## one HCl molecule on freestanding 1H-MoS$_2$ monolayer with a one-ring vacancy cluster of three Mo and three S atomic columns
rev-vdW-DF2 on r2SCAN+rVV10 geometries results
remark: r2SCAN+rVV10 missed its lab check on the few such cases measured; the empty sheet may be in a higher spin state; one such state, which may not be the lowest
energy relative to the free gas (dissociated and chemisorbed): -2.04 eV